formula	symmetry	system	theory	remark	energy of formation [eV]
ordered BiSbS1.5Te1.5	Cm, #8	neutral vacant S site (Va_S) (site 1 of 3), 30-atom cell, from the pure elements	PET-OMat-S+D3(BJ) (machine-learned potential)	-	1.98
ordered Mg0.6Zn0.4O	C2/m, #12	neutral vacant Zn site (Va_Zn), 30-atom cell, from the pure elements	DFT-PBE	-	4.43
BiGaFe6	P-6m2, #187	neutral vacant Fe site (Va_Fe) (site 2 of 2), 24-atom cell, from the pure elements	DFT-PBEsol	-	0.63
ordered WSe1.25S0.75	Cm, #8	neutral vacant S site (Va_S) (site 3 of 3), 24-atom cell, from the pure elements	PBE+D3(BJ)	-	3.73
Ge2BiSb3Te8	Pm, #6	neutral vacant Te site (Va_Te) (site 8 of 8), 28-atom cell, from the pure elements	LAK	doubtful: it includes the strain energy of another functional's geometry	1.01
ordered In0.5Al0.5P0.5As0.5	Pmm2, #25	neutral Al self-interstitial (Al_i), 32-atom cell, from the pure elements	WC	doubtful: it includes the strain energy of another functional's geometry	3.61
ZnGeP2	P-4m2, #115	neutral antisite Zn on the Ge sublattice (Zn_Ge), 32-atom cell, from the pure elements	DFT-PBE	doubtful: it includes the strain energy of another functional's geometry	0.64
fcc Pd	-	neutral H interstitial (H_i), 27-atom cell, from the pure elements	PET-OMat-S (machine-learned potential)	-	-0.14